formula & space group & case & functional & remark & result \\
\hline
InAl3As4 & P-43m & interstitial Na, an ordered alloy, with the pure elements as reservoirs & r²SCAN with HSE06 band edges & a lower state may be missing; not checked against measurements & formation energy for E$_F$ in the middle of the band gap 0.58 eV; q minimizing the formation energy E$_f$(q) at E$_F$ = E$_g$/2 above the VBM 1 e \\
ordered Ga$_{0.875}$Al$_{0.125}$As & F-43m & $\mathrm{I_{As}}$, ordered alloy, 16e site, 1 Al + 3 Ga neighbours at a mean 2.45 Å, pure elements as reservoirs & rev-vdW-DF2 with HSE06 band edges & not checked against measurements & formation energy for E$_F$ in the middle of the band gap 1.80 eV; q minimizing the formation energy E$_f$(q) at E$_F$ = E$_g$/2 above the VBM 2 e \\
BiSbTe$_3$ & P2/m & vanadium at the antimony position, ordered compound, μ$_i$ set to the pure elements & rev-vdW-DF2 with HSE06 band edges & an unsure finite-size correction; not checked against measurements & formation energy for E$_F$ in the middle of the band gap 0.14 eV; q minimizing the formation energy E$_f$(q) at E$_F$ = E$_g$/2 above the VBM -1 e \\
trigonal LiNbO$_3$ & - & $\mathrm{Au_{Li}}$, each chemical potential set to the energy per atom of the pure element & r²SCAN with HSE06 band edges & not checked against measurements & formation energy for E$_F$ in the middle of the band gap 5.81 eV; q minimizing the formation energy E$_f$(q) at E$_F$ = E$_g$/2 above the VBM 0.00 e \\
rhombohedral LaAlO$_3$ & - & $\mathrm{In_{Al}}$, each chemical potential set to the energy per atom of the pure element & HSE06 & not checked against measurements & formation energy for E$_F$ in the middle of the band gap 5.58 eV; q minimizing the formation energy E$_f$(q) at E$_F$ = E$_g$/2 above the VBM 0.00 e; defect formation energy at the valence band maximum (q = +1) 5.37 eV; defect formation energy at the valence band maximum (q = 0) 5.58 eV \\
Dy2O3 & Ia-3 & Cl on O's site, in the growth that favours it most, with chemical potentials relative to the elements of -3.86 eV for Cl and -6.32 eV for O & r²SCAN with HSE06 band edges & the guest's 4f shell is frozen; not checked against measurements & formation energy for E$_F$ in the middle of the band gap -0.09 eV \\
anosovite-type Ta$_3$N$_5$ & - & $\mathrm{Ce_{Ta}}$, 4c Wyckoff site, 6 N neighbors at an average of 2.08 Å, chemical potentials referenced to the elemental phases (Δμ$_i$ = 0) & rev-vdW-DF2 with HSE06 band edges & not checked against measurements & formation energy for E$_F$ in the middle of the band gap 0.74 eV; q minimizing the formation energy E$_f$(q) at E$_F$ = E$_g$/2 above the VBM -1 e \\
ordered Mg$_{0.5}$Zn$_{0.5}$O & Pmc2$_1$ & $\mathrm{Fe_{Mg}}$, ordered compound, μ$_i$ set to the pure elements & r²SCAN with HSE06 band edges & not checked against measurements & formation energy for E$_F$ in the middle of the band gap 2.07 eV; q minimizing the formation energy E$_f$(q) at E$_F$ = E$_g$/2 above the VBM 1 e \\